Computed values

MS0 predicts that CuPd$_{2}$Zn (space group Fm$\bar{3}$m) has a volume of 13.3 Å³/atom.